| compound | symmetry | system | theory | remark | energy relative to the P31m ordering with 67% unlike pairs [meV atom⁻¹] |
|---|---|---|---|---|---|
| Mg3SiGe2N6 | P31m, No. 157 | P31m-ordered, unlike-pair fraction 33% | DFT (PBEsol) | - | 7.619 |
| Ga3Al3As2PSb3 | P31c, No. 159 | - | SCAN | doubtful: it includes the strain energy of another functional's geometry | 0.992 |